* CaPdF₆ (011̄2) with a CaSnF₆ (011̄2) overlayer: r2SCAN+rVV10 with HSE06 band edges band offset VBM(film) − VBM(substrate) -1.15 eV, band offset CBM(film) − CBM(substrate) 2.39 eV
* Rb₂O (111) contacted by La₂BiO₂ (101), fit 2: r2SCAN+rVV10 with HSE06 band edges (remark: this method failed a lab check: a barrier's change between two metals on one substrate) Schottky barrier to the conduction band 0.986 eV, Schottky barrier to the valence band 1.76 eV
* film of Sr on BeTe (110): r2SCAN with HSE06 band edges (remark: this method failed a lab check: a barrier's change between two contacts on one III–V crystal; this method failed a lab check: a barrier's change between two nitrides or other such compounds on Si or Ge) Schottky barrier to the conduction band 1.04 eV, Schottky barrier to the valence band 1.37 eV
* Ar (111) contacted by Nb₂C (201): r2SCAN+rVV10 with HSE06 band edges (remark: this method failed a lab check: a barrier's change between two metals on one substrate) Schottky barrier to the conduction band 2.58 eV, Schottky barrier to the valence band 7.83 eV
* MgBr₂ (0001) contacted by SiTe₂ (0001): r2SCAN+rVV10 with HSE06 band edges (remark: this method failed a lab check: a barrier's change between two metals on one substrate) Schottky barrier to the conduction band 2.66 eV, Schottky barrier to the valence band 2.80 eV
* SnSe (010) [Cmcm] covered by LaOCl (001): r2SCAN+rVV10 ideal work of separation 0.241 J/m^2, minimum atom–atom distance between film and substrate 3.25 Å, interface dipole potential step ΔV -0.266 eV
* GaN/AlN on Al0.5Ga0.5N(0001): HSE06 with spin–orbit coupling band offset CBM(second layer) − CBM(first layer) 1.39 eV, calculated band gap of the first layer 3.29 eV, calculated band gap of the second layer 5.36 eV; vs measured: the interface of AlN with GaN: conduction band offset = 1.45 eV (in size, (0001) face, AlN on GaN(0001), photoemission)
* 1L-MoTe₂ in contact with Au (111): r2SCAN+rVV10 with HSE06 band edges (remark: this method failed a lab check: a barrier's change between two contacts, against spectra) Schottky barrier to the conduction band 0.623 eV, Schottky barrier to the valence band 0.753 eV
* K₂MgH₄ (001) covered by Sr₃Sn₂O₇ (100): r2SCAN+rVV10 ideal work of separation 0.853 J/m^2, minimum atom–atom distance between film and substrate 2.58 Å, interface dipole potential step ΔV 0.0547 eV
* BaHf0.25Ti0.75O3/PbSnO3 on SrHfO3(001): a dielectric-dependent hybrid with spin–orbit coupling (remark: this method failed a lab check: barrier for electrons) band offset CBM(second layer) − CBM(first layer) 0.0471 eV
* R-3m Sb2Te3(0001) on P63/mmc MoTe2(0001): r2SCAN+rVV10 with HSE06 band edges band offset VBM(film) − VBM(substrate) 0.506 eV, band offset CBM(film) − CBM(substrate) -0.491 eV
* Pm-3m ScPt(110) on P42/mnm GeO2(100): r2SCAN+rVV10 minimum atom–atom distance between film and substrate 1.94 Å, interface dipole potential step ΔV -2.31 eV
* film of C₄₉-TiSi₂ on BP (110): DFT-r2SCAN interfacial energy 1.73 J/m^2
* NaCl (100) covered by ZrTe (112̄0): r2SCAN+rVV10 (remark: this method failed a lab check: work of separation) ideal work of separation 0.315 J/m^2
* PbHg₃CdZn₄Sn₃O₁₆ (P1): DFT-r2SCAN ΔE_f -1.30 eV per atom
* SrTiO₃ (100) covered by tetragonal YSi₂ (001): r2SCAN+rVV10 (remark: this method failed a lab check: work of separation) ideal work of separation 1.61 J/m^2
* NiWO₄ (120) covered by cubic ZrO₂ (110): r2SCAN+rVV10 ideal work of separation 1.88 J/m^2, minimum atom–atom distance between film and substrate 1.85 Å, interface dipole potential step ΔV -1.57 eV
* Fm-3m NaF(100) on I41/a CaWO4(001): r2SCAN+rVV10 ideal work of separation 0.379 J/m^2, minimum atom–atom distance between film and substrate 2.29 Å, interface dipole potential step ΔV -1.83 eV
* Ba₃As₁₄ (010) with an InSe (0001) [P6₃/mmc] overlayer: r2SCAN+rVV10 with HSE06 band edges band offset VBM(film) − VBM(substrate) -0.0670 eV, band offset CBM(film) − CBM(substrate) -0.703 eV
* 1L-PtTe₂ in contact with Pt (100): r2SCAN+rVV10 with HSE06 band edges (remark: the sheet didn't stay whole; this method failed a lab check: a barrier's change between two contacts, against spectra) Schottky barrier to the conduction band 1.00 eV, Schottky barrier to the valence band -0.351 eV
* Ti₃CN (R3m): r2SCAN+rVV10 (remark: the magnetic order is undecided) maximum local moment m_max 0.13 μB, μ_0M_s 0.10 T, magnitude of the spin polarization at the Fermi level 18 %
* Si₁₋ₓGeₓ (x = 0.96875)/Si interface (substrate: Ge(001)): HSE06 with spin–orbit coupling band offset CBM(second layer) − CBM(first layer) -0.767 eV, band offset VBM(first layer) − VBM(second layer) 0.503 eV, calculated band gap of the first layer 0.733 eV, calculated band gap of the second layer 0.469 eV
* β-(AlₓGa₁₋ₓ)₂O₃ (x = 0.25)/β-Al₁.₅In₀.₂₅Ga₀.₂₅O₃ interface (substrate: β-AlGaO₃(001)): a dielectric-dependent hybrid with spin–orbit coupling (remark: this method failed a lab check: barrier for holes) band offset VBM(first layer) − VBM(second layer) 0.254 eV
* amorphous SiO₂/HfO₂ gate stack with 75% Ba–25% Mg oxide dipole layer: DFT-r2SCAN (remark: a learned potential made the glass) increase in total thickness (Δd) 2.72 Å, energy per cation relative to the crystalline oxide -1.14 eV